DFT results

| Compound | System | Functional | Central atom–ligand distance d(Y–Cl) [Å] | d(Y–N) [Å] | Cl–Y–Cl angle [degrees] | Smallest chlorine–yttrium–nitrogen angle [degrees] | Largest chlorine–yttrium–nitrogen bond angle [degrees] |
|---|---|---|---|---|---|---|---|
| gaseous YCl2(NMe2)⁺ | doublet, cation of: dichloro(dimethylamido)yttrium | ωB97X-D3(BJ) | 2.382 | 2.344 | 120 | 101 | 102 |